- SrMg10Ag2 [Fmmm]: r²SCAN electric field gradient V_zz at Ag -3.76 ×10²¹ V/m², Ag quadrupolar asymmetry parameter η_Q 0.34
- In2LaPt [Cmcm]: r²SCAN electric field gradient V_zz at La 12.7 ×10²¹ V/m², La quadrupolar asymmetry parameter η_Q 0.57, magnitude of the La quadrupole coupling constant 63.1 MHz, highest NQR transition frequency for La 13.1 MHz, electric field gradient V_zz at In 8.48 ×10²¹ V/m², In quadrupolar asymmetry parameter η_Q 0.17
- Br6KMgPu [P-31c]: r2SCAN+U electric field gradient V_zz at K -0.36 ×10²¹ V/m², K quadrupolar asymmetry parameter η_Q 0.23, magnitude of the K quadrupole coupling constant 0.519 MHz, highest NQR transition frequency for K 0.262 MHz, electric field gradient V_zz at Mg -0.089 ×10²¹ V/m², Mg quadrupolar asymmetry parameter η_Q 0.39
- Cu2IrK2O6 [R-3m]: r2SCAN+U electric field gradient V_zz at K -0.04 ×10²¹ V/m², electric field gradient V_zz at Cu 3.93 ×10²¹ V/m², Cu quadrupolar asymmetry parameter η_Q 0.00, magnitude of the Cu quadrupole coupling constant 20.9 MHz, highest NQR transition frequency for Cu 10.4 MHz, electric field gradient V_zz at O 7.41 ×10²¹ V/m²